Computed values

1. the reaction MoO(HCl)(NH2)Cl2* → MoO(NH2)Cl2* + HCl* on Mo/N-terminated β-Mo2N(001): RPBE//rev-vdW-DF2 (remark: the saddle is mainly another motion than the bond's breaking) barrier height from the adsorbed reactant to the transition state 0.45 eV
2. VSi2 in P6_222, hexagonal, freestanding [2-1-10]-oriented nanowire, 0.65 nm in diameter,, 12-atom V4Si8 repeat unit: PBEsol on rescaled r2SCAN geometries (remark: partly reconstructed from the ideal cut; functionals differ widely on its moments) density of states at the Fermi level 0.605 states/(eV atom)
3. gas-phase dissociative electron attachment e⁻ + iPr-amd → (CH3)2CHNCNCH(CH3)2 + CH3⁻, parent molecule: the neutral radical of the N,N'-diisopropylacetamidinato ligand: B2GP-PLYP-D3(BJ)//ωB97X-D3(BJ) (remark: not checked against measurements) 0 K thermochemical limit for the reaction 0.86 eV
4. amorphous Si3N4 functionalized with fluorine at 4.3 atoms/nm² and NH at 4.3 groups/nm², reaction HfCp(NMe2)3 → Hf(C5H5)(NMe2)2* + NMe2* (opening one of the surface's Si-N bonds; HfCp(NMe2)3 = (cyclopentadienyl)tris(dimethylamido)hafnium), slab cell with a surface area of 1.16 nm²: r2SCAN+rVV10 (remark: crowded by its periodic images; one patch of a glass that a learned potential made; the saddle covers only part of the step; the slab has a lower form) Hf–N separation at the saddle point for the bond that forms 2.15 Å, N–Si separation at the saddle point for the bond that forms 1.75 Å, Hf–N separation at the saddle point for the bond that breaks 3.80 Å, N–Si separation at the saddle point for the bond that breaks 2.49 Å, lower bound on the magnitude of the imaginary vibrational frequency at the transition state 72 1/cm